First-principles data

HISS run on MgYSn2 (I4/mmm) finished: volume = 24.4 A^3/atom
DFT (PBEsol) run on orthorhombic Ag2HgSnSe2Te2 (Fmm2) finished: volume = 30.0 A^3/atom